Calculated properties

DFT-r2SCAN gives K3Na4Mn12Ga4As12Te4 (P-3m1) an atomic volume of 25.1 Å^3/atom.
Boltzmann equation in PET-MAD, on a structure that the potential relaxed and DFT didn't gives LuVNi2SnSi (P-4m2) (temperature: 300) a κC/(κP + κC) at 300 K (phonon BTE, ML potential) of 1.09 %, a four-phonon scattering rate normalized to the total rate for heat-carrying phonons at 300 K (BTE with MLP force constants) of 2.7 %, a phonon mean free path at which the normalized cumulative κL reaches 0.5 (BTE with an MLFF, T = 300 K) of 45.9 nm, a BTE-calculated a-axis lattice thermal conductivity κL at T = 300 K using a machine learning potential (MLP) of 10.56 W/m·K, a phononic thermal conductivity κph parallel to the crystallographic b axis at 300 K from the BTE with a machine learning potential (MLP) of 10.56 W/m·K and a c-axis phonon thermal conductivity κph at T = 300 K (Boltzmann transport equation, MLFF) of 8.84 W/m·K.
DFT-HSE06 gives K2I4O11 (P1) an enthalpy of formation of -0.54 eV per atom.
DFT-r2SCAN gives the (107) surface of Mo10Re3Al (P4/mmm) a surface energy γ of 3.01 J m⁻².